Computed values

ScIn3GaN5 [R3m], -2.25% biaxial strain in the (0001) plane, other dimensions held by PET-MAD-S 1.6+D3(BJ) (machine-learned potential) → E(ε) − E(0) 16.46 meV/atom, ⟨σ_∥⟩ (tension positive) -8.569 GPa
Sn3Ge3Se4Te2 [Cm] by SOGGA → formation energy -0.28 eV/atom
triclinic Ra3Sr3Se2O4 [P-1] by DFT-r2SCAN → conduction-band effective mass 0.34 m_e
rhombohedral ordered Mg0.2Cd0.8Se [R3m] by PET-MAD-S 1.6 (machine-learned potential) → formation energy -0.90 eV/atom
orthorhombic intermetallic HfNi [Cmcm], in the unit cell of HfPd by DFT-r2SCAN → computed E_g 0.00 eV
L12 CrPd3 [Pm-3m] by HSEsol (remark: not the ground state; without LO-TO splitting) → maximum zone-center phonon frequency (no LO-TO splitting) 217 cm-1
tetragonal beryllium cadmium sulfide (BeCd4S5) [I-4] by DFT-HSE06 → computed min. direct gap 2.598 eV
cubic Sr2NF [Fd-3m] by PBEsol+D3(BJ) (remark: doubtful: it includes the strain energy of another functional's geometry) → formation energy -2.05 eV/atom